| formula | functional | remark | result |
|---|---|---|---|
| Fm-3m Rh2P(110) on P-4m2 InGaSb2(100) [zincblende (110)] | r²SCAN+rVV10 with HSE06 band edges | this method failed a lab check: a barrier's change between two metals on one substrate | electron barrier height 0.03 eV; hole barrier height 0.09 eV |
| Fm-3m MgS(100) on Pbam Bi2Al4O9(001) | r²SCAN+rVV10 with HSE06 band edges | - | valence band offset of MgS with respect to Bi2Al4O9 1.04 eV; conduction band offset of MgS with respect to Bi2Al4O9 1.01 eV |
| bilayer with palladium diselenide on top of tungsten diselenide | r²SCAN+rVV10 with HSE06 band edges | - | conduction band offset of PdSe2 with respect to WSe2 -0.154 eV |
| Cd2SeTe (110)/titanium monosilicide interface | r²SCAN with HSE06 band edges | this method failed a lab check: a barrier's change between two contacts on one III–V crystal; this method failed a lab check: a barrier's change between two nitrides or other such compounds on Si or Ge | electron barrier height -0.07 eV; hole barrier height 1.16 eV |
| cubic aluminum arsenide (110)/tetragonal zinc silicon arsenide (110) heterojunction, coincidence cell 2 | HSE06 hybrid DFT | not checked against measurements | valence band offset of AlAs with respect to ZnSiAs2 -0.35 eV; conduction band offset of AlAs with respect to ZnSiAs2 -0.07 eV |
| cubic ceria (111)/rhombohedral bismuth telluride (0001) interface | r²SCAN+rVV10 | - | ideal work of separation (W_sep) 0.30 J m⁻²; minimum interfacial distance 3.09 angstrom; interface dipole barrier -0.01 eV |
| tetragonal niobium arsenide (001)/orthorhombic calcium manganite (010) interface | r²SCAN+rVV10 | - | minimum interfacial distance 2.05 angstrom; interface dipole barrier -1.67 eV |
| monoclinic tantalum pentoxide (100)/rhombohedral AgScO2 (0001) interface | r²SCAN+rVV10 | - | ideal work of separation (W_sep) 0.78 J m⁻²; minimum interfacial distance 2.16 angstrom; interface dipole barrier 0.36 eV |